First-principles data

Au₅Zn₂Ga₂, film with its surfaces parallel to the (001) planes, with a thickness of about 10 Å, orientation given in the ordered crystal's own axes by DFT-LDA -> work function φ 4.52 eV
ScTe₄, film with its surfaces parallel to the (100) planes, about 13 Å thick, with sulfur in place of the outermost tellurium by HSE12s+SOC -> work function φ 5.63 eV